| crystal | space group | functional | formation energy [eV/atom] |
|---|---|---|---|
| MgBaTe2 | No. 166 | PBE | -1.25 |
| La2Sr3I6Br6 | No. 175 | r2SCAN+rVV10 | -1.99 |
| VAgF7 | No. 12 | r2SCAN+U | -2.27 |
| HfTiO2 | P-6 | r²SCAN | -2.76 |
| KAl3P2S2 | P-4m2 | r2SCANh | -1.06 |
| cadmium pyrosulfate (CdS2O7) | No. 15 | r²SCAN | -1.40 |
| SiONH | No. 9 | HSE06 | -1.57 |
| BeNi2V | No. 225 | r²SCAN | -0.22 |